Computed values

Formula, Symmetry, System, Method, Remark, Result
amorphous Ga2O3, -, "Ga atom (bonded to 4 O; 3.18 Å from the defect) at interstitial H (charge -1; as H on metal; nearest metals Ga at 1.6 Å, Ga at 2.2 Å, Ga at 2.5 Å, Ga at 2.6 Å and Ga at 3.2 Å)", DFT-r2SCAN, "not checked against measurements; a learned potential made the glass; usually not the lowest form at this charge; includes a lasting rearrangement of the glass; without the cell's charged background, about 0.2 eV higher per unit of positive charge; with the core hole its sign may differ", initial-state Ga 1s binding-energy shift (relative to its element's mean in the defect-free film) -0.40 eV; initial-state Ga 1s binding-energy shift (relative to the same atom without the defect) -0.30 eV
"cation-anion co-doped ZrO2 (Y on 12.5% of metal sites, F on 6.25% of anion sites) in the antipolar orthorhombic Pbca phase", -, "stress-free, Zr28Y4O60F4 SQS supercell, one configuration", r²SCAN+rVV10, not checked against measurements, energy relative to the polar Pca21 phase -10.9 meV per formula unit
gaseous TeF, -, name: tellurium monofluoride, binary-encounter-Bethe (BEB) theory on Hartree-Fock orbitals with an ωB97M-V threshold, not checked against measurements, total electron-impact ionization cross section at 70 eV 5.54 Å²; total electron-impact ionization cross section at 100 eV 5.30 Å²; total electron-impact ionization cross section at 200 eV 4.16 Å²; total electron-impact ionization cross section at 500 eV 2.45 Å²; total electron-impact ionization cross section at 1000 eV 1.49 Å²
"1,2,4-triazole adsorbed on hydroxylated monoclinic ZrO2(-111), with 4.5 bridging OH per nm²", -, "molecular adsorbate, areal density 0.75 nm⁻²", RPBE-D3//r²SCAN+rVV10, not checked against measurements, adsorption energy (negative if bound) -1.23 eV
Y_Hf–V_O pair at the 180° (010) DW in polar o-phase Hf0.5Zr0.5O2 (Pca2_1), -, "tetragonal distortion pattern retained, polar layers in registry, alternating cation planes along [001], q = +1, defect pair at fractional coordinates (0, 0, 0) and (0.25, -0.25, 0.25) of the nonpolar parent, 3-coordinate O site, 53 Å² of wall per pair, wall migration without oxygen leaving its cation tetrahedron", PBEsol on r²SCAN+rVV10 geometries, not checked against measurements, barrier for the same area of wall without the defect 0.127 eV
the gas-phase reaction Ga(iPr-amd) → Ga + iPr-amd, -, "iPr-amd: N,N'-diisopropylacetamidinato", a collision-limit estimate on r²SCAN-D4//PBE0-D3(BJ), not checked against measurements, log10 of an upper bound on the high-pressure rate constant in s⁻¹ (200 °C) -21.7; log10 of an upper bound on the high-pressure rate constant in s⁻¹ (300 °C) -15.0; log10 of an upper bound on the high-pressure rate constant in s⁻¹ (400 °C) -10.2
(0001) surface of β-Si3N4 with NH2 and NH coverages of 6.0 and 6.0 nm⁻², -, "C atom (in C6H18N3Ti; bonded to 3 H and N; one of 6 alike) of the adsorbed product of the step N-H* + Ti(NMe2)4 → N-Ti(NMe2)3* + HNMe2, 0.67 nm⁻² coverage", HSE06 ΔSCF on r²SCAN+rVV10 geometries, "its lab check passed, but had no case like this; the product may have lower forms", "core-level C 1s binding energy (from the vacuum level of the adsorbate-free surface, calibrated to one measured line) 289.95 eV"
pair of neutral Fe and Cd atoms in vacuum, -, "CM-frame energies, classical scattering off the repulsive wall of the lowest electronic state found", scalar-relativistic PBE0, not checked against measurements, momentum-transfer cross section (at 100 eV) 4.32 Å²; momentum-transfer cross section (at 300 eV) 2.62 Å²; momentum-transfer cross section (at 1000 eV) 1.41 Å²; momentum-transfer cross section (at 3000 eV) 0.763 Å²
an O vacancy in amorphous In-Ga-Zn oxide (In:Ga:Zn = 5:1:6), -, "162-atom sample no. 1, Fermi level at the conduction band minimum, against ½O2", HSE06 (relaxed in HSE06), a learned potential made the glass; not checked against measurements, formation energy at the most stable site (charge +2) 1.36 eV; formation energy at the most stable site (charge 0) 2.49 eV
the reaction SiBrI* → SiBr* + I* on Si/Ti-terminated C54-TiSi2(131) (axes a < b < c), -, -, r²SCAN+rVV10//rev-vdW-DF2, not checked against measurements; a bond is so stretched that an adsorbate may be little more than its pieces, reaction energy (each species adsorbed separately) 0.56 eV
am-InGaZnO4, -, "Zn atom (bonded to 4 O; 3.45 Å from the defect) at an O vacancy (charge 0; the missing O was bonded to 2 In and 2 Zn; nearest metals In at 1.7 Å, Zn at 1.8 Å, In at 2.4 Å, Ga at 3.0 Å and Zn at 3.5 Å)", HSE06 on r²SCAN geometries, such values missed their lab check; a learned potential made the glass; includes a lasting rearrangement of the glass, quadrupole coupling C_Q of ⁶⁷Zn 36.6 MHz
clean (0001) facet of Ru, -, "HfI4 adsorbed on a full inhibitor layer of 3-hexyne (bound by hexyne → C6H9* + ½ H2; 3.2 per nm²), less one molecule per cell,, surface cell area 1.57 nm², p = 10 Pa", transition-state theory on rev-vdW-DF2//r²SCAN+rVV10, not checked against measurements; it binds more strongly between the inhibitors; with estimated vibrations, "log10 of the equilibrium fractional coverage by the intact molecule, ignoring reactions (250 °C) -10.4"
Pt, "Fm-3m, no. 225", "solute element Cu at the (111)-oriented free surface, Cu substituting for an edge Pt atom of the close-packed B-type step (triangular microfacet) on unreconstructed vicinal (332), terrace width 12.8 Å, one Cu per 8.3 Å of step", DFT-PBEsol, -, height above the unrelaxed step edge -0.16 Å; offset from the unrelaxed step edge towards the lower terrace -0.24 Å; shortest Cu-Pt distance 2.53 Å
the reaction Mo(NH2)Cl4* → Mo(HCl)(NH)Cl3* on Mo/N-terminated β-Mo2N(001), -, -, r²SCAN+rVV10//rev-vdW-DF2, the same calculation in rev-vdW-DF2 missed its lab check; may include the slab's own magnetism, activation barrier from the adsorbed reactant 1.97 eV
the reaction TiBr4* → TiBr3* + Br* on Al-terminated γ-TiAl(110), -, -, harmonic transition-state theory on r²SCAN+rVV10//rev-vdW-DF2, the same calculation in rev-vdW-DF2 missed its lab check on barriers; the energy of spin polarization is rev-vdW-DF2's; the slab's lower magnetic state isn't used, "log10 of the backward rate constant in s⁻¹ (300 °C, per site at unit coverages) 11.2"
"clean Si(001)-2×1, with one Sn atom in the nearest like top site that isn't bonded to the site", -, "reaction AsH3(g) → AsH2* + H* (dissociative adsorption) at the two atoms of one dimer (bare Si and bare Si), 2.36 nm² cell", transition-state theory on HSE06-D3(BJ)//r²SCAN+rVV10, r2SCAN+rVV10 missed its lab check on barriers; the adsorbed state is at another site, "log10 of the rate constant of crossing the barrier in s⁻¹ (from the adsorbed state, 400 °C) 7.9; log10 of the rate constant of crossing the barrier in s⁻¹ (from the adsorbed state, 600 °C) 9.0; log10 of the rate constant of crossing the barrier in s⁻¹ (from the adsorbed state, 800 °C) 9.7; log10 of the rate constant of crossing the barrier in s⁻¹ (from the adsorbed state, 1000 °C) 10.1"